{"formula": "Hg4MgTe5", "sg": "R3m", "xc": "SevenNet-l3i5 (machine-learned potential)", "Hill shear modulus [GPa]": 11.83, "Hill Young's modulus EH [GPa]": 31.71, "elastic stiffness coefficient c11 [GPa]": 52.98, "elastic stiffness coefficient c12 [GPa]": 25.52, "elastic stiffness coefficient c13 [GPa]": 21.33, "elastic stiffness coefficient c33 [GPa]": 55.96}
{"formula": "Ca2SeSiTe3", "sg": "Amm2", "xc": "DFT-PBEsol", "Hill shear modulus [GPa]": 17.64, "Hill Young's modulus EH [GPa]": 44.64, "VRH Poisson's ratio": 0.266, "polycrystalline longitudinal elastic wave velocity vl [km s⁻¹]": 3.585, "vt (polycrystal) [km s⁻¹]": 2.026, "elastic Debye temperature θD [K]": 212.5}
{"formula": "CsTlO2", "sg": "R-3m", "xc": "WC", "Hill shear modulus [GPa]": 30.13, "Hill Young's modulus EH [GPa]": 80.08, "elastic stiffness coefficient c11 [GPa]": 124.2, "elastic stiffness coefficient c12 [GPa]": 70.82, "elastic stiffness coefficient c13 [GPa]": 44.40}
{"formula": "CrHfN3Nb", "sg": "C2/m", "xc": "MACE-MPA-0 (machine-learned potential)", "remark": "not the ground state", "Hill shear modulus [GPa]": 77.39, "Hill Young's modulus EH [GPa]": 205.8, "VRH Poisson's ratio": 0.330, "polycrystalline longitudinal elastic wave velocity vl [km s⁻¹]": 5.666, "vt (polycrystal) [km s⁻¹]": 2.856, "elastic Debye temperature θD [K]": 433.2}
{"formula": "Cu3Pt2", "sg": "P4/mmm", "xc": "PET-OMat-S (machine-learned potential)", "Hill shear modulus [GPa]": 55.36, "Hill Young's modulus EH [GPa]": 150.4, "elastic stiffness coefficient c11 [GPa]": 269.0, "elastic stiffness coefficient c12 [GPa]": 121.5, "elastic stiffness coefficient c13 [GPa]": 160.5, "elastic stiffness coefficient c33 [GPa]": 184.1}
{"formula": "HfO6SiZn2", "sg": "R3", "xc": "MACE-MPA-0 (machine-learned potential)", "Hill shear modulus [GPa]": 99.50, "Hill Young's modulus EH [GPa]": 257.0, "highest Γ-point phonon frequency of the simulation cell [cm-1]": 758.6, "VRH Poisson's ratio": 0.291, "polycrystalline longitudinal elastic wave velocity vl [km s⁻¹]": 6.940, "vt (polycrystal) [km s⁻¹]": 3.766}
{"formula": "CsLiTeBr4Cl2", "sg": "C2", "xc": "DFT-PBEsol", "Hill shear modulus [GPa]": 4.35, "Hill Young's modulus EH [GPa]": 11.64, "highest Γ-point phonon frequency of the simulation cell [cm-1]": 284.4, "mixing energy relative to CsLiTeCl6 and CsLiTeBr6 in the P312 structure [meV/atom]": -0.681, "VRH Poisson's ratio": 0.338, "polycrystalline longitudinal elastic wave velocity vl [km s⁻¹]": 2.285}
{"formula": "Ag2Cl6KRb", "sg": "P-1", "xc": "SevenNet-l3i5 (machine-learned potential)", "remark": "doubtful: it relaxed to a cell whose proportions differ from the given one's by over 8%", "Hill shear modulus [GPa]": 6.16, "Hill Young's modulus EH [GPa]": 15.58, "highest Γ-point phonon frequency of the simulation cell [cm-1]": 286.4, "mixing energy relative to KAgCl3 and RbAgCl3 in the C2/c structure [meV/atom]": -0.101, "VRH Poisson's ratio": 0.264, "polycrystalline longitudinal elastic wave velocity vl [km s⁻¹]": 2.648}
{"formula": "Ba4CaTe5", "sg": "R-3m", "xc": "PET-OMat-S (machine-learned potential)", "Hill shear modulus [GPa]": 16.80, "Hill Young's modulus EH [GPa]": 42.33, "elastic stiffness coefficient c11 [GPa]": 49.52, "elastic stiffness coefficient c12 [GPa]": 16.51, "elastic stiffness coefficient c13 [GPa]": 21.55, "elastic stiffness coefficient c33 [GPa]": 46.32}
{"formula": "Ba2O6SnZr", "sg": "Fm-3m", "xc": "CHGNet 0.3.0 (machine-learned potential)", "Hill shear modulus [GPa]": 61.21, "Hill Young's modulus EH [GPa]": 158.2, "VRH Poisson's ratio": 0.292, "polycrystalline longitudinal elastic wave velocity vl [km s⁻¹]": 5.699, "vt (polycrystal) [km s⁻¹]": 3.090, "elastic Debye temperature θD [K]": 415.9}
{"formula": "CoIrTi6", "sg": "I4/mmm", "xc": "PET-OMat-S (machine-learned potential)", "Hill shear modulus [GPa]": 57.48, "Hill Young's modulus EH [GPa]": 151.3, "elastic stiffness coefficient c11 [GPa]": 201.4, "elastic stiffness coefficient c12 [GPa]": 105.3, "elastic stiffness coefficient c13 [GPa]": 109.5, "elastic stiffness coefficient c33 [GPa]": 184.3}
{"formula": "Ti2Ni-type Hf2Pt", "xc": "MACE-MPA-0 (machine-learned potential)", "Hill shear modulus [GPa]": 33.56, "Hill Young's modulus EH [GPa]": 93.23, "elastic stiffness coefficient c11 [GPa]": 177.2, "elastic stiffness coefficient c12 [GPa]": 121.6, "elastic stiffness coefficient c44 [GPa]": 38.06, "VRH Poisson's ratio": 0.389}
{"formula": "SZr3", "sg": "I-4", "xc": "PET-OMat-S (machine-learned potential)", "Hill shear modulus [GPa]": 53.40, "Hill Young's modulus EH [GPa]": 138.7, "elastic stiffness coefficient c11 [GPa]": 183.1, "elastic stiffness coefficient c12 [GPa]": 83.49, "elastic stiffness coefficient c13 [GPa]": 76.38, "elastic stiffness coefficient c33 [GPa]": 191.8}
{"formula": "La3YRu4Pb4Si4", "sg": "Cm", "xc": "PET-OMat-S (machine-learned potential)", "Hill shear modulus [GPa]": 29.64, "Hill Young's modulus EH [GPa]": 79.87, "highest Γ-point phonon frequency of the simulation cell [cm-1]": 403.1, "mixing energy relative to LaRuPbSi and YRuPbSi in the P21/m structure [meV/atom]": 4.871, "VRH Poisson's ratio": 0.347, "polycrystalline longitudinal elastic wave velocity vl [km s⁻¹]": 3.845}
{"formula": "MgCdSeTe", "sg": "R3m", "xc": "PET-MAD-S 1.6 (machine-learned potential)", "Hill shear modulus [GPa]": 15.36, "Hill Young's modulus EH [GPa]": 41.09, "VRH Poisson's ratio": 0.338, "polycrystalline longitudinal elastic wave velocity vl [km s⁻¹]": 3.680, "vt (polycrystal) [km s⁻¹]": 1.821, "elastic Debye temperature θD [K]": 194.2}
{"formula": "NiPd5Ti2", "sg": "I4/mmm", "xc": "EAM (force field)", "Hill shear modulus [GPa]": 37.76, "Hill Young's modulus EH [GPa]": 103.9, "highest Γ-point phonon frequency of the simulation cell [cm-1]": 270.2, "mixing energy relative to TiPd3 and TiNi3 in the Pm-3m structure [meV/atom]": 20.80, "VRH Poisson's ratio": 0.376, "polycrystalline longitudinal elastic wave velocity vl [km s⁻¹]": 4.511}
{"formula": "Au4Ni", "sg": "I4/m", "xc": "MACE-MPA-0 (machine-learned potential)", "Hill shear modulus [GPa]": 26.59, "Hill Young's modulus EH [GPa]": 75.07, "elastic stiffness coefficient c11 [GPa]": 170.2, "elastic stiffness coefficient c12 [GPa]": 115.8, "elastic stiffness coefficient c13 [GPa]": 136.8, "elastic stiffness coefficient c33 [GPa]": 159.4}
{"formula": "NTiZr2", "sg": "Immm", "xc": "PET-OMAD-S (machine-learned potential)", "Hill shear modulus [GPa]": 60.85, "Hill Young's modulus EH [GPa]": 157.3, "VRH Poisson's ratio": 0.293, "polycrystalline longitudinal elastic wave velocity vl [km s⁻¹]": 5.807, "vt (polycrystal) [km s⁻¹]": 3.143, "elastic Debye temperature θD [K]": 410.5}
{"formula": "O2Sn3Sr9", "sg": "P-3m1", "xc": "MACE-MPA-0 (machine-learned potential)", "Hill shear modulus [GPa]": 26.96, "Hill Young's modulus EH [GPa]": 64.79, "elastic stiffness coefficient c11 [GPa]": 74.57, "elastic stiffness coefficient c12 [GPa]": 18.46, "elastic stiffness coefficient c13 [GPa]": 15.71, "elastic stiffness coefficient c33 [GPa]": 76.65}
{"formula": "Sr8AsP5", "sg": "I-4", "xc": "PET-MAD-S 1.6 (machine-learned potential)", "Hill shear modulus [GPa]": 22.86, "Hill Young's modulus EH [GPa]": 58.40, "elastic stiffness coefficient c11 [GPa]": 90.11, "elastic stiffness coefficient c12 [GPa]": 20.14, "elastic stiffness coefficient c13 [GPa]": 19.96, "elastic stiffness coefficient c33 [GPa]": 93.43}
{"formula": "HgTe5Zn4", "sg": "R3m", "xc": "Stillinger-Weber (force field)", "Hill shear modulus [GPa]": 18.72, "Hill Young's modulus EH [GPa]": 49.88, "elastic stiffness coefficient c11 [GPa]": 78.79, "elastic stiffness coefficient c12 [GPa]": 37.88, "elastic stiffness coefficient c13 [GPa]": 34.42, "elastic stiffness coefficient c33 [GPa]": 76.10}
{"formula": "AsF5ORb2", "sg": "I4mm", "xc": "DFT-r2SCAN", "Hill shear modulus [GPa]": 8.52, "Hill Young's modulus EH [GPa]": 22.56, "elastic stiffness coefficient c11 [GPa]": 34.10, "elastic stiffness coefficient c12 [GPa]": 14.84, "elastic stiffness coefficient c13 [GPa]": 15.78, "elastic stiffness coefficient c33 [GPa]": 30.69}
{"formula": "As5GaIn5P", "sg": "Cm", "xc": "SevenNet-0 (machine-learned potential)", "Hill shear modulus [GPa]": 19.89, "Hill Young's modulus EH [GPa]": 52.19, "highest Γ-point phonon frequency of the simulation cell [cm-1]": 299.1, "mixing energy relative to Ga6PAs5 and In6PAs5 in the Cm structure [meV/atom]": 4.226, "VRH Poisson's ratio": 0.312, "HV (empirical estimate) [GPa]": 3.003}
{"formula": "CaNi5Sc4", "sg": "P4/mmm", "xc": "MACE-MPA-0 (machine-learned potential)", "Hill shear modulus [GPa]": 40.67, "Hill Young's modulus EH [GPa]": 106.4, "elastic stiffness coefficient c11 [GPa]": 155.2, "elastic stiffness coefficient c12 [GPa]": 58.71, "elastic stiffness coefficient c13 [GPa]": 58.85, "elastic stiffness coefficient c33 [GPa]": 168.8}